With r2SCAN ΔSCF on r2SCAN+rVV10 geometries, we obtain for a Cl atom (bonded to Ti; Cl-Ti 2.23 Å) of intact adsorbed TiCl4 on bare a-Al2O3 (coverage 0.90 per nm²) (remark: not checked against measurements; one small patch, and a learned potential made the glass; at best metastable, as a reacted form is lower) a Cl 2p3/2 XPS chemical shift referenced to the Cl atom bonded to Ti in the free TiCl4 molecule of -1.89 eV, an initial-state contribution to the Cl 2p3/2 core-level shift relative to Cl bonded to Ti in gas-phase TiCl4 of -0.79 eV and a screening contribution to the Cl 2p3/2 binding energy shift with respect to Cl bound to Ti in gaseous TiCl4 of -1.10 eV.
Calculations on a Cl atom (bonded to Nb, and to Ir of the surface; one of 2 alike) of intact adsorbed NbCl5 on Ir(111) surface with a 1/4 ML (2×2) oxygen overlayer in fcc hollow sites (coverage 0.98 per nm²) with r2SCAN ΔSCF on r2SCAN+rVV10 geometries (remark: not checked against measurements; partly dissociated, with a bond stretched by over 18%; at best metastable, as a reacted form is lower; a bond of the surface opens) yield a ΔEB(Cl 2p3/2) + Φ(adsorbate-free surface), relative to the average over 5 Cl bonded to Nb in gaseous NbCl5 of -2.38 eV, an initial-state part of the Cl 2p3/2 shift (relative to Cl bonded to Nb in gaseous NbCl5, a mean over 5 such atoms, after adding the adsorbate-free surface's work function) of -0.13 eV and a final-state (screening) part of the Cl 2p3/2 shift (relative to Cl bonded to Nb in gaseous NbCl5, a mean over 5 such atoms, after adding the adsorbate-free surface's work function) of -2.25 eV.
Calculations on a Cl atom (in Cl3Ti; bonded to Ti; Cl-Ti 2.17 Å) of the adsorbed product of the step TiCl4 → TiCl3* + Cl* on Ge(100)-p(2×2) (clean, buckled dimers) (coverage 0.78 per nm²) with r2SCAN ΔSCF on r2SCAN+rVV10 geometries (remark: not checked against measurements; the product may have lower forms; less sure, as electrons probably drifted into a level that the hole pulls down) yield a Cl 2p3/2 XPS chemical shift referenced to the Cl atom bonded to Ti in the free TiCl4 molecule of -2.56 eV and a screening contribution to the Cl 2p3/2 binding energy shift with respect to Cl bound to Ti in gaseous TiCl4 of -2.06 eV.
Calculations on a Cl atom (no bond to the surface; accepting 3 H bonds from N) of reacted HCl (split into Cl (with no bond to the surface) and H (on N)) on α-cristobalite SiO2(101) surface with 4.9 NH2 groups per nm² (coverage 0.61 per nm²) with PBEsol ΔSCF on r2SCAN+rVV10 geometries (remark: not checked against measurements; one of several forms of this termination; the surface is metastable, as it has a lower form; other products may be lower) yield a Cl 2p3/2 XPS chemical shift referenced to the Cl atom bonded to H in the free HCl molecule of -5.93 eV.